Crystal  Symmetry  System  Theory  Remark  Result
HfTiN  P3m1, trigonal  neutral titanium-on-hafnium antisite, 27-atom cell  DFT-PBEsol  -  density of states within about 0.4 eV of the Fermi level 0.776 states/eV per atom
Zr2AuB2  Cmmm  -  DFT-r2SCAN  -  density of states within about 0.4 eV of the Fermi level 0.449 states/eV per atom
Fe15Ni  Pm-3m, cubic  neutral iron-site vacancy (site 1 of 4), 32-atom cell  DFT-PBEsol  -  density of states within about 0.4 eV of the Fermi level 0.998 states/eV per atom; spin polarisation near the Fermi level 14.15 %; largest spin moment on one atom 2.389 μB
TaNbNiSi2  Cm  -  DFT-HSE06  -  density of states within about 0.4 eV of the Fermi level 0.208 states/eV per atom; shear modulus (Hill average) 141.0 GPa; Young's modulus (Hill average) 350.6 GPa; Poisson's ratio (Hill average) 0.243; longitudinal speed of sound in a polycrystal 6.701 km/s; transverse speed of sound in a polycrystal 3.905 km/s
Sc5AuAl4  P4/mmm, tetragonal  neutral scandium-site vacancy (site 2 of 3), 40-atom cell  DFT (LDA)  -  density of states within about 0.4 eV of the Fermi level 0.695 states/eV per atom
Au4Cu  I4/mmm, tetragonal  neutral gold-on-copper antisite, 25-atom cell  vdW-DF3-opt1  doubtful  density of states within about 0.4 eV of the Fermi level 0.263 states/eV per atom
TaWS4  R3m, rhombohedral  -  HSE06+D3(BJ)  -  density of states within about 0.4 eV of the Fermi level 0.289 states/eV per atom
W3MoRu12  Pmm2, orthorhombic  neutral boron in an interstitial position, 32-atom cell  HISS  -  density of states within about 0.4 eV of the Fermi level 0.650 states/eV per atom